{"compound": "bare Cu(100)", "system": "ordered monolayer of the thiol C6H5F9S (R-SH → RS* + ½ H2, R = 1H,1H,2H,2H-perfluorohexyl), 2.63 molecules per nm², 1 per cell", "method": "rev-vdW-DF2", "remark": "this kind of calculation missed its lab check; without the metal adatoms that real thiolates bind; such changes were mostly too negative", "work function shift relative to the uncoated surface [eV]": -0.72}
{"compound": "Si(110), with one H on each top Si atom", "system": "etch step (*Si)Si(OH)3 + H2O(g) + NH3(g) → *SiH + NH3(g) + Si(OH)4(g) (H2O breaking the last Si-Si back bond, with NH3 as the proton's relay; once the site has reacted with 2 H2O), 1.25 nm² cell", "method": "rev-vdW-DF2//r²SCAN+rVV10", "remark": "r2SCAN+rVV10 missed its lab check on barriers; a higher saddle may lie on the way; may include the relief of strain in an etched pit; the saddle covers only a later part of the step; the saddle covers only part of the step", "backward barrier from the surface-bound products [eV]": 2.16}
{"compound": "unsupported (010) nanosheet comprising 6 cationic layers of orthorhombic Pca21-ZrO2", "system": "polar axis c, 2×1 cell, bare, doped with 2 N for O and 1 O vacancy per 54 Å² cell, dopants in the second cation layer", "method": "one-shot HSE06 on r²SCAN+rVV10 orbitals and geometries", "remark": "not checked against measurements; the doped film is only metastable; the k-mesh can miss a band edge", "IE (dopant-side face) [eV]": 8.21, "E_vac − E_VBM at the far surface [eV]": 8.47, "EA (surface nearest the dopants) [eV]": 3.65, "electron affinity of the far surface [eV]": 3.91, "calculated band gap (counting any surface states) [eV]": 4.56}
{"compound": "O-dosed single-layer MoS2, 11.5 O per nm²", "system": "recoil ejection of SO2 from the surface, kick along the outward normal to the group SO2 as a whole, which has 2 S-O bonds to the surface and whose S lies 3.55 Å below the highest atom, 1.40 nm² cell at 0 K, one trajectory after a recoil of 2.747 eV, the departing fragment being the kicked atoms with any ligands that hung on them, less any that have broken away", "method": "r²SCAN molecular dynamics", "remark": "may be off, as the trajectory didn't conserve energy well", "maximum restoring force on the departing fragment [eV/Å]": 3.09, "vertical rise of the escaping fragment at the force maximum [Å]": 0.45}
{"compound": "pristine molybdenum (110) substrate", "system": "surface Mo atom (bonded to 10 Mo, and to C of the adsorbate; 0.1 Å above the adsorbate-free surface's top heavy atom) beside intact adsorbed COS, coverage 0.89 per nm²", "method": "r²SCAN+rVV10", "remark": "partly dissociated, with a bond stretched by over 18%; at best metastable, as a reacted form is lower", "shortest Mo–Mo bond length [Å]": 2.67, "longest Mo-Mo bond distance [Å]": 3.15, "substrate–adsorbate bond distance d(Mo–C) [Å]": 2.11}
{"compound": "La2O3 in non-crystalline form", "system": "reaction La-O + NH3 → La-NH2 + H-O of one molecule with one La-O bond, at one 2.34 Å bond picked as typical, with the attacked La bonded to 7 O, and the leaving O to 4 La at angles of 96°, 102° and 102° to the bond", "method": "rev-vdW-DF2 on r²SCAN+rVV10 geometries", "remark": "the same calculation in r2SCAN+rVV10 missed its lab check on reaction energies; a learned potential made the glass; other bonds change too; the search is unsure in glasses with a metal; the attacked bond doesn't fully break", "energy of reaction from the separated gas molecule and glass, negative when energetically favored [eV]": 0.25}
{"compound": "third transition state of HF2⁻ attack on the silicon nitride model cluster Si(OH)3-NH2 in aqueous solution (Si–N cleavage pathway)", "system": "no further explicit waters, etchant at 1 mol/L, associative path; at this point: Si-N breaks", "method": "ωB97M-V/SMD//B3LYP-D4", "Wiberg bond order (WBO) of the silicon–nitrogen bond to the leaving group": 0.19, "intrinsic atomic orbital (IAO) charge on the Si center [e]": 1.93, "leaving N atom charge (IAO) [e]": -0.82}
{"compound": "NH2- and H-covered AlN(10-10), each outermost Al bearing one NH2 and each outermost N one H", "system": "reaction N-AlMe(OiPr)* + NH2 → N-Al(NH2)(OiPr)* + Me (ligand's substitution by a radical; following N-H* + AlMe2(OiPr) → N-AlMe(OiPr)* + CH4; the grafted Al is bonded to one N and one NH2 of the surface), 0.93 nm² cell", "method": "transition-state theory on r²SCAN+rVV10", "remark": "not checked against measurements", "log10 of the reaction rate per free site in s⁻¹ from the gas at 1 Torr and 100 °C": -9.5, "log10 of the reaction rate per free site in s⁻¹ from the gas at 1 Torr and 200 °C": -7.0, "log10 of the reaction rate per free site in s⁻¹ from the gas at 1 Torr and 300 °C": -5.3, "log10 of the reaction rate per free site in s⁻¹ from the gas at 1 Torr and 400 °C": -4.1, "log10[k(100 °C)/s⁻¹], starting from the adsorbed state": -4.2, "log10[k(200 °C)/s⁻¹], starting from the adsorbed state": -0.7}
{"compound": "2H-MoSe2", "space_group": "P63/mmc", "system": "Cu on Mo's site", "method": "r²SCAN+rVV10 with HSE06 band edges", "remark": "less sure for a partly filled d or f shell; a charge may not be stable; this method missed its lab check", "(0/+1) thermodynamic transition level above the valence band edge [eV]": 0.08, "donor ionization energy (0/+1) [eV]": 1.31}
{"compound": "hydroxylated (-111) surface of monoclinic HfO2 with 2.3 terminal OH/nm² and 2.3 bridging OH/nm²", "system": "band of the Hf-O stretch of OH bonded to two Hf (the lower in wavenumber of 2 such; one mode per cell) at the reacting site after the step O-HfCl3* + H2O → O-HfCl2(OH)* + HCl (earlier: HfCl4 binds at O-H and loses Cl as HCl), 1.3 nm² cell", "method": "rev-vdW-DF2", "remark": "such values missed their lab check in r2SCAN+rVV10; the product may have lower forms; less sure, as it couples to atoms that were held", "harmonic normal-mode frequency [cm-1]": 420}
{"compound": "O vacancy with added H near the HfO2/Ge(001) interface", "system": "0.4 Å into the amorphous HfO2 from interface 1, the upper (001) face of Ge against HfO2", "method": "HSE06", "remark": "one site in one model", "total spin magnetisation in charge state +3 [μ_B]": 0.00, "nearest-neighbor distance of the H atom, to Ge, charge state +3 [Å]": 1.569, "atomic charge of H in the intrinsic atomic orbital basis, charge state +3 [e]": -0.14}
{"compound": "a-GaZnO (Ga:Zn = 1:5)", "system": "O atom (neighbours Ga at 1.90 Å (which has 4 O), Zn at 1.96 Å (4 O), Zn at 1.98 Å (4 O), Zn at 2.36 Å (5 O)), defect-free, quenched sample 4, 1 eV broadening, energy scale calibrated to ZnO's measured peak", "method": "r²SCAN with a full core hole", "remark": "such values missed their lab check; a learned potential made the glass", "photon energy at which the O K-edge absorption cross section first reaches 0.25 Mb [eV]": 532.42, "O K-edge XAS intensity-weighted average energy (IWAE, 528–548 eV) [eV]": 538.43, "energy position of peak 1 of 2 in the O K-edge X-ray absorption near-edge structure [eV]": 534.4, "hν at the 2nd of 2 O K-edge absorption maxima [eV]": 542.5}